First-principles data

r²SCAN run on Sc2FeCu (space group P4/mmm) finished: EFG tensor eigenvalue V_zz for Sc = -0.04 ×10²¹ V/m², electric field gradient asymmetry η at the scandium nucleus = 0.00, unsigned quadrupole coupling constant (QCC) of Sc = 0.220 MHz, highest zero-field quadrupole resonance frequency of the Sc nuclei = 0.047 MHz, EFG tensor eigenvalue V_zz for Fe = -3.94 ×10²¹ V/m², electric field gradient asymmetry η at the iron nucleus = 0.00
r²SCAN run on SrMg2Au4Zn intermetallic (space group No. 166) finished: L* = 85, a* value = 3, CIE 1976 b* coordinate = -6, C* = 6
r²SCAN run on ScCo4Si2 (space group P42/mnm) finished: imaginary part of the interband dielectric function at 0.5 eV = 84, imaginary part of the interband dielectric function at 0.75 eV = 51, imaginary part of the interband dielectric function at 1 eV = 34, imaginary part of the interband dielectric function at 1.25 eV = 29, imaginary part of the interband dielectric function at 1.5 eV = 35, imaginary part of the interband dielectric function at 2 eV = 27
r2SCAN+rVV10 run on CaNTe (space group No. 14) finished: distance to the convex hull = 102 meV per atom, cohesive energy (E_coh) = 4.37 eV atom⁻¹, calculated density = 3.40 g/cm3, formation energy with SOC = -1.192 eV atom⁻¹